Computed values

O/TiN(111) (1 ML in bulk-continuation N sites, 1/3 of the O present as OH), surface Ti atom (bonded to 2 O and 3 N, and to O of the adsorbate; 1.2 Å below the adsorbate-free surface's top heavy atom; one of 2 alike) beside reacted O3 (split into O (on Ti) and O2 (on Ti)), surface concentration Γ = 1.08 nm⁻² by PBEsol ΔSCF on r2SCAN+rVV10 geometries (remark: its lab check passed, but had no case like this; an idealized termination; other products may be lower) => ΔBE(Ti 2p3/2) vs. the substrate peak 0.31 eV
clean C54-TiSi₂(001) slab, surface Ti atom (bonded to 8 Si, and to C of the adsorbate; level with the adsorbate-free surface's top heavy atom) beside intact adsorbed W(CO)6, surface concentration Γ = 0.64 nm⁻² by RPBE ΔSCF on r2SCAN+rVV10 geometries (remark: its lab check passed, but had no case like this; the thin slab distorts; the surface is metastable, as it has a lower form; at best metastable, as a reacted form is lower) => ΔBE(Ti 2p3/2) vs. the substrate peak 0.47 eV